Computed values

r²SCAN+rVV10 run on Ba2P7Br (space group P21/m) finished: four-phonon scattering rate of heat-carrying phonons normalized to their total rate at 300 K (Boltzmann equation, r2SCAN functional) = 14 %, r2SCAN-BTE phonon thermal conductivity at 300 K, maximised over all directions = 1.30 W/(m·K)
r²SCAN+rVV10 run on Tl2Cu2Hf3Se8 (space group C2/m) finished: four-phonon scattering rate of heat-carrying phonons normalized to their total rate at 300 K (Boltzmann equation, r2SCAN functional) = 17 %, r2SCAN-BTE phonon thermal conductivity at 300 K, maximised over all directions = 2.07 W/(m·K)
r²SCAN+rVV10 run on Cs5LaTe8 (space group I-4), temperature: 300 finished: four-phonon scattering rate of heat-carrying phonons normalized to their total rate at 300 K (Boltzmann equation, r2SCAN functional) = 14 %, κ-weighted median phonon MFP (r2SCAN, BTE, 300 K) = 7.4 nm
DFT-r2SCAN run on OsSbS (space group P21/c) finished: four-phonon scattering rate of heat-carrying phonons normalized to their total rate at 300 K (Boltzmann equation, r2SCAN functional) = 3 %
r²SCAN+rVV10 run on NbS2Cl2 (space group C2/m), temperature: 300 finished: four-phonon scattering rate of heat-carrying phonons normalized to their total rate at 300 K (Boltzmann equation, r2SCAN functional) = 5 %, κ-weighted median phonon MFP (r2SCAN, BTE, 300 K) = 55.1 nm
r²SCAN+rVV10 run on Rb2Pt3Se4 (space group Fmmm), temperature: 300 finished: four-phonon scattering rate of heat-carrying phonons normalized to their total rate at 300 K (Boltzmann equation, r2SCAN functional) = 17 %, κ-weighted median phonon MFP (r2SCAN, BTE, 300 K) = 16.1 nm
DFT-r2SCAN run on AgGaS2 (space group C222), temperature: 300 finished: four-phonon scattering rate of heat-carrying phonons normalized to their total rate at 300 K (Boltzmann equation, r2SCAN functional) = 30 %, κ-weighted median phonon MFP (r2SCAN, BTE, 300 K) = 10.9 nm
r²SCAN+rVV10 run on LiSi2P5 (space group C2/m), temperature: 300 finished: four-phonon scattering rate of heat-carrying phonons normalized to their total rate at 300 K (Boltzmann equation, r2SCAN functional) = 22 %, κ-weighted median phonon MFP (r2SCAN, BTE, 300 K) = 24.4 nm